Computed values

Within HSE06, wurtzite GaN with Ca on 8.33% of the cation sites and Ta on 4.17% of the cation sites (stress-free, one quasi-random Ga42Ca4Ta2N48 cell) (remark: not checked against measurements) is found to have an open-circuit LA velocity along c, v_L^D of 7.35 km s⁻¹. Within PBEsol, lithium- and titanium-codoped wurtzite GaN, with 12.5% and 25% of cation sites occupied, respectively (zero stress, one Ga30Ti12Li6N48 special quasirandom structure (SQS)) (remark: not checked against measurements) is found to have an open-circuit LA velocity along c, v_L^D of 6.72 km s⁻¹. Mg-doped wurtzite Al0.67Sc0.33N with 6.25% cation substitution and compensating N vacancies on 2.08% of N sites (zero stress, one Al29Sc16Mg3N47 special quasirandom structure (SQS)) was studied in r²SCAN+rVV10, where its open-circuit LA velocity along c, v_L^D equals 8.53 km s⁻¹. wz-Al0.83Sc0.17N containing compensating V_cation (2.08% of cation sites) and V_N (2.08% of N sites) (zero stress, one Al39Sc8N47 special quasirandom structure (SQS)) was studied in r²SCAN+rVV10, where its open-circuit LA velocity along c, v_L^D equals 9.42 km s⁻¹. Within HSE06, Ca-doped wurtzite ZnS with Ca on 16.7% of cation sites (zero stress, one Zn40Ca8S48 special quasirandom structure (SQS)) (remark: not checked against measurements) is found to have an open-circuit LA velocity along c, v_L^D of 5.17 km s⁻¹. Within LDA, wurtzite GaN with Sc on 25% of the cation sites, with the dopants filling whole columns along c (stress-free, Ga36Sc12N48 cell) (remark: not checked against measurements) is found to have an open-circuit LA velocity along c, v_L^D of 7.45 km s⁻¹. Within r²SCAN, wurtzite GaN with In on 8.33% of the cation sites ((0001) film at +1% biaxial strain, one quasi-random Ga44In4N48 cell) (remark: not checked against measurements) is found to have an open-circuit LA velocity along c, v_L^D of 7.73 km s⁻¹. Be-doped wurtzite GaN with 18.8% cation substitution and compensating N vacancies on 6.25% of N sites (zero stress, one Ga39Be9N45 special quasirandom structure (SQS)) was studied in LDA (remark: not checked against measurements), where its open-circuit LA velocity along c, v_L^D equals 8.04 km s⁻¹. Si-doped wurtzite ZnO with Si on 4.17% of cation sites and charge-compensating vacancies on 4.17% of cation sites (zero stress, one Zn44Si2O48 special quasirandom structure (SQS)) was studied in r²SCAN+rVV10 (remark: not checked against measurements), where its open-circuit LA velocity along c, v_L^D equals 6.24 km s⁻¹. wurtzite BeO (stress-free) was studied in r²SCAN (remark: not checked against measurements), where its open-circuit LA velocity along c, v_L^D equals 12.87 km s⁻¹. Lu-doped wurtzite GaN with Lu on 8.33% of cation sites (zero stress, one Ga44Lu4N48 special quasirandom structure (SQS)) was studied in LDA (remark: not checked against measurements), where its open-circuit LA velocity along c, v_L^D equals 7.28 km s⁻¹. Within r²SCAN, Ge-doped wurtzite AlN with Ge on 12.5% of cation sites and charge-compensating vacancies on 4.17% of cation sites (zero stress, one Al40Ge6N48 special quasirandom structure (SQS)) is found to have an open-circuit LA velocity along c, v_L^D of 10.24 km s⁻¹.